## extra Cu atom in borosilicate glass with four B to 15 Si, E_F halfway between the valence and conduction band edges
PBEsol on r²SCAN geometries results
remark: not checked against measurements; the glass is a bond-switching model
ground-state charge state: 1 e